Ga2PtI4Br4 (C2/m, monoclinic)
functional: r²SCAN+rVV10
average atomic basin volume of platinum from Bader analysis: 23.6 Å^3
average atomic basin volume of gallium from Bader analysis: 14.0 Å^3
average atomic basin volume of iodine from Bader analysis: 42.3 Å^3
average atomic basin volume of bromine from Bader analysis: 39.7 Å^3

NpCu2Ba2Se5 (C2/m, monoclinic)
functional: r²SCAN+rVV10
neptunium 5f band centre (filled states only, valence band top at zero): -1.11 eV
Se 4p orbital occupancy per atom: 4.9
selenium 4p band centre (filled states only, valence band top at zero): -2.74 eV

Bi5Sr8Cl (I-4, tetragonal)
functional: r²SCAN+rVV10
average atomic basin volume of strontium from Bader analysis: 22.5 Å^3
average atomic basin volume of bismuth from Bader analysis: 57.9 Å^3
average atomic basin volume of chlorine from Bader analysis: 38.7 Å^3

GaZn2IrSr (P4/mmm, tetragonal)
functional: r2SCAN meta-GGA
CIELAB lightness L*: 68
CIELAB a* (+ red, − green): 1
CIELAB b*: -6
chroma in the CIE L*a*b* colour space: 6